formula	space group	case	theory	remark	result
HfPt2Au	I4/mmm	+1% biaxial strain in the (001) plane, other dimensions held	DFT-PBEsol	without LO-TO splitting	top zone-centre optical mode 144 cm^-1
rhombohedral ordered In₀.₅Al₀.₅P₀.₅As₀.₅	R3m, No. 160	-	SCAN+rVV10	-	volume 24 A^3/atom
orthorhombic NbW	Cmme, No. 67	-	rMS-RPBEl	-	formation energy from the elements 0.0 eV atom⁻¹
monoclinic In₃AsS₂Se₄	Cm, No. 8	-	HSE06+D3(BJ)	-	formation energy from the elements -0.6 eV atom⁻¹
rhombohedral CaScSe₂	R-3m, No. 166	-	DFT (LDA)	-	density of states N(E) averaged over approximately EF ± 0.2 eV 0.500 states/eV per atom; Fermi velocity averaged over the Fermi surface 4.527 10⁵ m/s
orthorhombic Cr₂Fe	Cmcm, No. 63	-	optB88-vdW	-	density of states N(E) averaged over approximately EF ± 0.2 eV 1.313 states/eV per atom; spin polarization near the Fermi level 32.24 %; maximum spin magnetic moment on a single atom 1.298 μB
L12 TiPd₃	Pm-3m, No. 221	-	AM05	without LO-TO splitting	top zone-centre optical mode 220 cm^-1
cubic Ti₆InBi	Pm-3, No. 200	-	DFT-r2SCAN	-	a-axis length 5.267 Å; calculated density 6.942 g/cc; mean nearest-neighbour distance 2.685 Å
tetragonal CaNi₂P₄	I4/mmm, No. 139	-	DFT-PBEsol	-	formation energy from the elements -0.7 eV atom⁻¹
TiPt2S2Se4	P3m1	at 2 GPa	rVV10	-	lowest ω_opt(Γ) (< 0 if imaginary) 31.19 cm^-1
orthorhombic ordered Mg₀.₂Zn₀.₈S₀.₈Se₀.₂	Imm2, No. 44	-	DFT-HSE06	-	calculated direct band gap 3.159 eV
SrGeSSe	P4/mmm	-	TPSSh	-	calculated band gap 1.2 eV
InCu	P63/mmc	-	DFT (LDA)	without LO-TO splitting	top zone-centre optical mode 256 cm^-1
tetragonal GdTeCl	P4/nmm, No. 129	-	rMS-RPBEl	-	formation energy from the elements -1.7 eV atom⁻¹
Sn2GeSi	C2	+1.2% uniaxial strain along [100]	DFT-HSE06	-	calculated band gap 0.4 eV
LiHS	Ama2	-	optPBE-vdW	-	lowest ω_opt(Γ) (< 0 if imaginary) 132.9 cm^-1